Computed values

gaseous GeMe2Cl, name: chlorodimethylgermanium by ωB97M-V//ωB97X-D3(BJ) → change in the cation's energy on relaxing from the neutral's geometry -1.10 eV, change in the anion's energy on relaxing from the neutral's geometry -0.81 eV
gaseous C2F5Cl, name: chloropentafluoroethane by ωB97M-V//ωB97X-D3(BJ) → change in the cation's energy on relaxing from the neutral's geometry -0.97 eV
gaseous OsOF2, name: difluorooxoosmium by ωB97M-V//ωB97X-D3(BJ) → change in the cation's energy on relaxing from the neutral's geometry -0.26 eV, change in the anion's energy on relaxing from the neutral's geometry -0.61 eV
gaseous 4-FC6H4NH2, name: 4-fluoroaniline by ωB97M-V//ωB97X-D3(BJ) → change in the cation's energy on relaxing from the neutral's geometry -0.42 eV
gaseous AlCl3(AsH3), name: (arsine)trichloroaluminium by ωB97M-V//ωB97X-D3(BJ) (remark: DFT may falsely share the charge between the ion's pieces) → change in the cation's energy on relaxing from the neutral's geometry (the cation is in loosely held pieces) -1.21 eV
gaseous CuCl(CO), name: carbonylchlorocopper by ωB97M-V//ωB97X-D3(BJ) → change in the cation's energy on relaxing from the neutral's geometry -0.09 eV, change in the anion's energy on relaxing from the neutral's geometry -0.19 eV
gaseous HfF4(AsH3), name: (arsine)tetrafluorohafnium by ωB97M-V//ωB97X-D3(BJ) → change in the cation's energy on relaxing from the neutral's geometry (the cation is in loosely held pieces) -1.82 eV
gaseous SiMe3Cl, name: chlorotrimethylsilane by ωB97M-V//ωB97X-D3(BJ) → change in the cation's energy on relaxing from the neutral's geometry -0.72 eV
gaseous Rh(acac)(C2H4)2, name: (acetylacetonato)bis(ethylene)rhodium by ωB97M-V//ωB97X-D3(BJ) → change in the cation's energy on relaxing from the neutral's geometry -0.30 eV
gaseous SiH3I, name: iodosilane by ωB97M-V//ωB97X-D3(BJ) → change in the cation's energy on relaxing from the neutral's geometry -0.24 eV
gaseous InCl2(AsH3), name: (arsine)dichloroindium by ωB97M-V//ωB97X-D3(BJ) → change in the cation's energy on relaxing from the neutral's geometry -1.16 eV, change in the anion's energy on relaxing from the neutral's geometry -0.93 eV
gaseous CO(OH)2, name: carbonic acid by ωB97M-V//ωB97X-D3(BJ) → change in the cation's energy on relaxing from the neutral's geometry -0.47 eV